Calculated properties

[LDA] infinite-layer LaNiO₂: local spin moment on Ni = 0.36 Bohr magnetons